| formula | symmetry | case | theory | remark | result |
|---|---|---|---|---|---|
| MnMg15 | P-6m2, No. 187 | neutral V_Mg defect (site 5 of 5), 48-site supercell, μ_Mg at the Mg-rich limit | SevenNet-l3i5 (machine-learned potential) | - | E_form 0.8 eV |
| Al3Ga2In3As8 | P222, No. 16 | Mg_In defect (site 2 of 3), site fraction 1/6 | DFT (PBEsol) | - | calculated largest gap near E_F 0.611 eV; calculated energy of the lowest unoccupied state relative to the highest occupied state 0.000 eV |
| Pt2B | P63/mmc, No. 194 | Pd_Pt defect, site fraction 1/16 | DFT (PBEsol) | - | density of states within about 0.4 eV of the Fermi energy 0.489 states/eV per atom |
| Ca3ZnAl3Ge2 | P-62m | neutral Zn-on-Ge antisite, 27-atom cell, from the pure elements | LAK | doubtful: it includes the strain energy of another functional's geometry | E_form 0.8 eV |
| PtRu3 | P63/mmc, No. 194 | Mn_Ru defect, 8.33% Mn doping | DFT (PBEsol) | - | density of states within about 0.4 eV of the Fermi energy 1.051 states/eV per atom; spin polarisation in the vicinity of the Fermi level 9.50 %; total spin moment m_s of the cell 2.243 Bohr magnetons; maximum atom-resolved spin moment 2.652 Bohr magnetons |
| Ni2Ir7Y3 | C2/m, No. 12 | - | r2SCAN meta-GGA | - | length of lattice vector a 9.100 Å; b lattice parameter 5.254 Å; c-axis lattice parameter 8.935 Å |
| Sn2Ge3SiC2 | Pm, No. 6 | - | DFT (PBEsol) | - | average volume per atom 19 Å3/atom |
| InPd6Sb | P-6m2, No. 187 | Pb_In defect, site fraction 1/6 | DFT (PBEsol) | - | density of states within about 0.4 eV of the Fermi energy 0.464 states/eV per atom |
| Ga3Cu2Ca | P6/mmm, No. 191 | neutral Ga_Cu defect, 36-atom supercell, referenced to the pure elements | DFT (PBEsol) | - | E_form 0.5 eV |
| Cs2KNiF6 | Fm-3m | (110) surface, 6.3 Å film | r2SCAN meta-GGA | - | magnetization M 0.1 μB per atom |
| (100)-oriented D023 Ag3Mg surface | - | 6.1 Å thick film | HSE06 hybrid DFT | - | density of states within about 0.2 eV of the Fermi energy 0.286 states/eV per atom |
| TeSO4 | Cc | F substituting for O (site 2 of 4), 1 in 16 | HSE06 hybrid DFT | - | calculated largest gap near E_F 2.318 eV; calculated energy of the lowest unoccupied state relative to the highest occupied state 2.318 eV; total spin moment m_s of the cell 1 Bohr magnetons; maximum atom-resolved spin moment 0.190 Bohr magnetons |
| Pd6ScGe2 | P-62m, No. 189 | - | WC | - | density of states within about 0.4 eV of the Fermi energy 0.340 states/eV per atom |
| (11-20)-oriented CoSrSeO6 surface | P312, No. 149 | 7.3 Å thick film | HISS | - | calculated bandgap energy 3.6 eV |
| (100)-oriented BaBF5 surface | Pmn21, No. 31 | 5.0 Å thick film | HSE06 hybrid DFT | - | calculated bandgap energy 9.0 eV |
| (001)-oriented SnTi2 surface | I4/mmm, No. 139 | 13.5 Å thick film | vdW-DF2 | - | calculated bandgap energy 0.0 eV |
| NbTaLa2O8 | P2, No. 3 | P_O defect (site 1 of 4), 12.5% P doping | DFT (PBEsol) | - | total spin moment m_s of the cell 1 Bohr magnetons; maximum atom-resolved spin moment 0.271 Bohr magnetons |
| CoRh | P3m1, No. 156 | Ni_Co defect (site 6 of 7), 14.3% Ni doping | r2SCAN meta-GGA | - | length of lattice vector a 2.631 Å; c-axis lattice parameter 29.18 Å; avg. dopant–NN distance (12 neighbors) 2.551 Å; relative change in volume per atom 0.055 % |
| InGa2Al2Sb5 | Cm | - | optPBE-vdW | doubtful: it includes the strain energy of another functional's geometry | ΔH_f -0.2 eV per atom |
| GaAl2Li3S6 | Cm, No. 8 | - | vdW-DF3-opt1 | doubtful | hole effective mass (harmonic mean over directions) 0.623 m_e |
| WRu4Al3 | I4/mmm | (100) surface, 8.5 Å film | HSE06 hybrid DFT | - | calculated bandgap energy 0.0 eV |
| PdScY | Pnma, No. 62 | Co_Pd defect, site fraction 1/8 | r2SCAN meta-GGA | - | length of lattice vector a 6.923 Å; b lattice parameter 4.679 Å; c-axis lattice parameter 8.376 Å; avg. dopant–NN distance (9 neighbors) 2.941 Å; relative change in volume per atom -1.242 % |
| ScSbSe2Te | Cm, No. 8 | - | rVV10 | - | hole effective mass (harmonic mean over directions) 0.374 m_e |
| (110)-oriented WHfO4 surface | I41md, No. 109 | 9.6 Å thick film | MS-PBEl | - | VBM depth below vacuum 4.1 eV |